Simulation summary

ωB97M-V//r2SCAN+rVV10 gives AlMe2Cl adsorbed on amorphous Si2N2O with 1.7 NH2, 3.4 OH and 3.4 NH per nm² (molecular adsorption, coverage 0.85 nm⁻²) (remark: not checked against measurements; one small patch, and a learned potential made the glass; counts from the monomer, though the vapour can be largely dimers; the surface is metastable, as it has a lower form) an adsorption energy (negative if bound) of -1.60 eV. r2SCAN+rVV10 predicts that H2S precursor or reactant on an unpassivated monoclinic HfO2(001) surface (molecular adsorption, coverage 0.95 nm⁻²) (remark: not checked against measurements; the surface is metastable, as it has a lower form; at best metastable, as a reacted form is lower in r2SCAN+rVV10) has an adsorption energy (negative if bound) of -1.07 eV. rev-vdW-DF2//r2SCAN+rVV10 predicts that CH3F on the 2×1 reconstructed Si(100) surface terminated by one H per dimer atom (molecular adsorption, coverage 0.85 nm⁻²) (remark: not checked against measurements) has an adsorption energy (negative if bound) of -0.22 eV. rev-vdW-DF2 gives EtCpH adsorbed on Ru/Si-terminated CsCl-type RuSi(110) (EtCpH: 1-ethylcyclopentadiene) (remark: this method missed its lab check) an adsorption energy (negative if bound) of -1.45 eV and a formation energy (against CH4(g) and H2(g)) of 5.65 eV. ωB97M-V//r2SCAN+rVV10 gives Hf(OEt)4 adsorbed on amorphous SiO2 with 4.1 F per nm² (molecular adsorption, coverage 0.69 nm⁻²) (remark: not checked against measurements; one small patch, and a learned potential made the glass; counts from the monomer, though the vapour can be largely dimers; the surface is metastable, as it has a lower form) an adsorption energy (negative if bound) of -1.54 eV. rev-vdW-DF2 predicts that MoCl4 adsorbed on Si-terminated Mo3Si(110) (remark: this method missed its lab check) has an adsorption energy (negative if bound) of -3.28 eV and a formation energy (against Mo(s), HCl(g) and H2(g)) of -3.74 eV. r2SCAN+rVV10 predicts that OH adsorbed on hydroxylated anatase TiO2(001), with 4.7 terminal OH per nm² (molecular adsorption, coverage 0.78 nm⁻²) (remark: not checked against measurements; the real surface's reconstruction is left out) has an adsorption energy (negative if bound) of -0.91 eV. rev-vdW-DF2 gives Al(Me-amd)Cl2 surface species on Al/Sc-terminated Al3Sc(111) (Me-amd: N,N'-dimethylacetamidinate) (remark: this method missed its lab check; a pose with a barely broken bond is lower; some starts fell apart, so it may be short-lived) an adsorption energy (negative if bound) of -1.46 eV and a formation energy (against Al(s), CH4(g), NH3(g), HCl(g) and H2(g)) of -0.51 eV. r2SCAN+rVV10//rev-vdW-DF2 predicts that adsorbed Cl atom on O-precovered Rh(111), O precoverage 9.9 × 10¹⁴ cm⁻² (1.01 nm² of surface per periodic cell) (remark: the same calculation in rev-vdW-DF2 missed its lab check on clean surfaces; the layer rearranges into a higher form than its reference, and a lower one may exist; the search may have missed a lower arrangement of the layer; the slab's lower magnetic state isn't used) has an adsorption energy (negative if bound) of -2.34 eV and a change in adsorption energy from the clean surface (positive if weaker) of 1.47 eV. CCSD(T)-corrected RPA+rSE//r2SCAN+rVV10 predicts that AlMe2Cl adsorbed on amorphous Si3N4 with 4.3 NH2 and 4.3 NH per nm² (molecular adsorption, coverage 0.86 nm⁻²) (remark: not checked against measurements; one small patch, and a learned potential made the glass; counts from the monomer, though the vapour can be largely dimers; the surface is metastable, as it has a lower form) has an adsorption energy (negative if bound) of -1.91 eV. rev-vdW-DF2 predicts that adsorbed MoCl5 on tetragonal MoSi2(112) (Si termination, 19.4 Mo/nm² preadsorbed) (1.24 nm² of surface per periodic cell) (remark: this method missed its lab check on clean surfaces; the surface itself rearranges; the layer rearranges into a lower form than its reference; an adsorbed state may be short-lived; it may split as it lands) has an adsorption energy (negative if bound) of -8.25 eV. r2SCAN+rVV10//rev-vdW-DF2 gives SiH3Cl adsorbed on the Ni/Si-terminated NiSi(111) surface (remark: the same calculation in rev-vdW-DF2 missed its lab check) an adsorption energy (negative if bound) of -0.37 eV and a formation energy (against SiH4(g), HCl(g) and H2(g)) of -1.16 eV. HSE06-D3//r2SCAN+rVV10 predicts that tBuOH adsorbed on amorphous Al2O3 with 7.2 OH per nm² (molecular adsorption, coverage 0.90 nm⁻²) (remark: not checked against measurements; one small patch, and a learned potential made the glass; the surface is metastable, as it has a lower form) has an adsorption energy (negative if bound) of -1.15 eV. rev-vdW-DF2//r2SCAN+rVV10 predicts that ClF3 on 2×1-reconstructed Si0.5Ge0.5(100) with both atoms of each dimer capped by one H (molecular adsorption, coverage 0.82 nm⁻²) (remark: not checked against measurements; one random arrangement of the alloy; at best metastable, as a reacted form is lower in r2SCAN+rVV10) has an adsorption energy (negative if bound) of -0.66 eV. RPBE predicts that atomic F adsorbed on clean Cu(110) (coverage of 0.93 nm⁻²) (remark: the same calculation in r2SCAN+rVV10 missed its lab check) has an adsorption energy (negative if bound) of -3.99 eV and an adsorption energy (against half a free F2 molecule) of -3.01 eV. r2SCAN+rVV10//rev-vdW-DF2 predicts that adsorbed SiCl3F on the Si termination of C49-TiSi2(021) (indexed with a < c < b) (remark: the same calculation in rev-vdW-DF2 missed its lab check) has an adsorption energy (negative if bound) of -0.35 eV and a formation energy (against HF(g), SiH4(g), HCl(g) and H2(g)) of -4.21 eV. vdW-DF2 gives GeH4 adsorbed on TiN(111) whose next N layer is made up entirely of O, with one H per three O, attached to O (molecular adsorption, coverage 1.08 nm⁻²) (remark: not checked against measurements; an idealized termination) an adsorption energy (negative if bound) of -0.31 eV. rev-vdW-DF2 predicts that MeNH2 adsorbed on Ir(111), with a quarter layer of O in fcc hollows (2×2) (molecular adsorption, coverage 0.98 nm⁻²) (remark: not checked against measurements) has an adsorption energy (negative if bound) of -1.72 eV. vdW-DF2 predicts that SiMe2(NMe2)2 adsorbed on bare CoSi2(111), ending in a Si-Co-Si trilayer (molecular adsorption, coverage 0.91 nm⁻²) (remark: not checked against measurements) has an adsorption energy (negative if bound) of -0.60 eV. RPBE-D3//r2SCAN+rVV10 predicts that Zr(NMe2)4 adsorbed on fluorinated wurtzite ZnO(10-10), with 11.9 F per nm² (molecular adsorption, coverage 0.50 nm⁻²) (remark: not checked against measurements; the surface is metastable, as it has a lower form; a bond of the surface opens) has an adsorption energy (negative if bound) of -2.52 eV. RPBE//rev-vdW-DF2 gives HI on Co(0001) (remark: the same calculation in rev-vdW-DF2 missed its lab check) an adsorption energy (negative if bound) of 0.06 eV. HSE06-D3//r2SCAN+rVV10 gives H2 adsorption complex on hydroxylated rutile SnO2(110) (4.7 terminal OH/nm², 4.7 bridging OH/nm²) (molecular adsorption, coverage 0.78 nm⁻²) (remark: not checked against measurements; depends on the slab's thickness) an adsorption energy (negative if bound) of -0.09 eV. rev-vdW-DF2//r2SCAN+rVV10 predicts that a freestanding MoS2 monolayer with adsorbed HCOOH (molecular adsorption, coverage 0.72 nm⁻²) (remark: not checked against measurements) has an adsorption energy (negative if bound) of -0.22 eV. rev-vdW-DF2 predicts that AlH2(N(CH3)2) on the Al/Ir termination of IrAl(110) (remark: this method missed its lab check; a bond is so stretched that an adsorbate may be little more than its pieces) has an adsorption energy (negative if bound) of -3.66 eV and a formation energy (against Al(s), CH4(g), NH3(g) and H2(g)) of -1.29 eV.